PBE0-D3(BJ)/SMD//B3LYP-D4 gives the silicon nitride wet-etch step in which aqueous F⁻ with NH4⁺ breaks the Si-N bond of the model cluster Si(NHSiH3)(OH)2-NHSiH3 (3 additional explicit water molecules, 1 M preassociated etchant, associative pathway) (remark: this method missed its lab check) a Gibbs energy of the reactant complex relative to the separated reactants (25 °C) of 13.6 kJ/mol, a Gibbs energy of the first transition state relative to the separated reactants (Si-F forms, 25 °C) of 47.7 kJ/mol, a Gibbs energy of the first intermediate relative to the separated reactants (adduct, 25 °C) of 31.2 kJ/mol, a Gibbs energy of the second transition state relative to the separated reactants (H transfer, 25 °C) of 39.4 kJ/mol, a Gibbs energy of the second intermediate relative to the separated reactants (adduct, 25 °C) of 24.0 kJ/mol and a Gibbs energy of the third transition state relative to the separated reactants (Si-N breaks, 25 °C) of 29.3 kJ/mol.
DLPNO-CCSD(T)/CBS//B3LYP-D4 plus ωB97M-V/SMD solvation predicts that the cleavage of the Si–H bond in SiH(OH)2-H by aqueous HF (1 M etchant, 3 more waters treated explicitly, associative channel) (remark: this method missed its lab check) has a Gibbs energy of the reactant complex relative to the separated reactants (25 °C) of 21.7 kJ/mol, a Gibbs energy of the first transition state relative to the separated reactants (Si-F forms and 2 H transfers, 25 °C) of 63.3 kJ/mol, a Gibbs energy of the intermediate relative to the separated reactants (adduct, 25 °C) of 51.3 kJ/mol, a Gibbs energy of the second transition state relative to the separated reactants (Si-H breaks and H transfer, 25 °C) of 72.8 kJ/mol and a Gibbs energy of the product complex relative to the separated reactants (25 °C) of -98.2 kJ/mol.